Simulation summary

Crystal, Symmetry, Case, Method, Result
MgPt2Cd, P4/mmm, -, r²SCAN, electrical resistivity at 300 K 3.8 uOhm cm
LiPd2B, R-3m, -, r²SCAN, formation enthalpy -0.24 eV atom⁻¹
LiBePdBr5, P21/m, -, HSE, calculated band gap 1.95 eV
Nb2Pt3Se8, Pbam, -, the Wannier-Mott model (on r2SCAN's masses and permittivity), Wannier-Mott exciton radius 18.0 Å; excitonic binding energy EB from the Mott–Wannier model 0.032 eV
IrI2F2, Cmmm, -, r²SCAN, minimum ħω_p over polarizations 1.82 eV; solar absorptance of a flat surface 63 %; −Re(ε)/Im(ε) at a wavelength of 633 nm 0.00; R at 633 nm 31 %; polarization contrast in reflectance at 633 nm 17 points
silicon(IV) sulfide, R3, -, r²SCAN, magnetic moment per atom 0.00 Bohr magnetons per atom
SrPt, P63/mmc, -, r²SCAN, hyperbolic bandwidth 0.00 eV; chroma √(a*² + b*²) 12; L* 60; colour coordinate a* 8; b* value -9; minimum ħω_p over polarizations 2.36 eV
LiSc3O4, Pm-3m, element: Li, r²SCAN, binding energy Eb of the least strongly bound lithium atom 0.88 eV; Li extraction potential at the weakest-binding occupied site 0.88 V; decrease in cell volume on removing the least strongly bound Li atom 2.4 Å^3; net magnetic moment of the cell with one Li atom removed relative to the pristine cell 0.00 μB
K3Sc2V3O12, C2/c, -, HSE, calculated Eg (direct) 4.96 eV
KNa2Cu3P2, R-3m, "temperature: 300, carriers: electrons, doping: 19", r²SCAN, "μe (AMSET, 300 K, second-best axis) 207 cm²/(V s); polar optical phonon (POP) fraction of intrinsic electron scattering at room temperature 96 %; electron drift mobility μ computed using AMSET at a carrier density of 10¹⁹ cm⁻³ and 300 K 164 cm²/(V s); electron conductivity σn at room temperature (10¹⁹ electrons/cm³, AMSET) 262 S/cm; peak n-type ZT at room temperature with an assumed lattice thermal conductivity 0.77; deformation potential Ξ of the conduction band 1.9 eV"
TiNiSi-type MnCoGe, -, -, r²SCAN, modulus of the electron spin polarization P(EF) 85 %
K2Cu2TiS4, P42/mcm, -, r²SCAN, formation enthalpy -1.24 eV atom⁻¹
Zn3ScGaO6, R3m, -, r²SCAN, ρ_calc 5.35 g/cm^3; formation energy ΔEcp relative to the most competing phases 24 meV/atom; cohesive energy per atom 4.81 eV atom⁻¹
BaZnSb2, I4/mmm, -, r²SCAN, formation enthalpy -0.74 eV atom⁻¹
CaMgPd, P-62m, "wavelength: 633, thickness: 10", r²SCAN, chroma √(a*² + b*²) 15; solar absorptance of a flat surface 28 %; light transmittance τv of a layer of thickness 10 nm under daylight illumination 46 %; hyperbolic bandwidth 0.00 eV; polarization contrast in reflectance at 633 nm 12 points
Rb2PdI6, C2/m, -, r2SCAN+rVV10, magnetic moment per atom 0.00 Bohr magnetons per atom